Simulation summary

CSn4 (space group I4_1/amd); r2SCAN meta-GGA (remark: doubtful); density of states within about 0.2 eV of the Fermi level: 0.242 states/eV per atom
GaSb (space group I-4m2); WC; density of states within about 0.2 eV of the Fermi level: 0.383 states/eV per atom; mean Fermi velocity: 12.21 10⁵ m/s
CoPt3GeSi3 (space group Pm); r2SCAN meta-GGA; density of states within about 0.2 eV of the Fermi level: 0.273 states/eV per atom
HgPd2Ag (space group Fm-3m); HSE06 hybrid DFT; density of states within about 0.2 eV of the Fermi level: 0.186 states/eV per atom; mean Fermi velocity: 10.08 10⁵ m/s
CrGa2Bi2 (space group Ibam); r2SCAN meta-GGA; density of states within about 0.2 eV of the Fermi level: 0.204 states/eV per atom; spin polarisation near the Fermi level: -12.82 %; largest spin moment on one atom: 2.434 μB
Zr2WAg (space group P4/mmm); DFT-LDA; density of states within about 0.2 eV of the Fermi level: 0.859 states/eV per atom; mean Fermi velocity: 3.820 10⁵ m/s
Ru2Nb2C3 (space group C2/m); r2SCAN meta-GGA; density of states within about 0.2 eV of the Fermi level: 0.352 states/eV per atom
Ru2Al3 (space group I4/mmm), biaxially strained by -1.5% in the (001) plane; OFR2; density of states within about 0.2 eV of the Fermi level: 0.282 states/eV per atom; energy relative to the unstrained cell: 7.671 meV/atom; mean in-plane stress, positive in tension: -5.912 GPa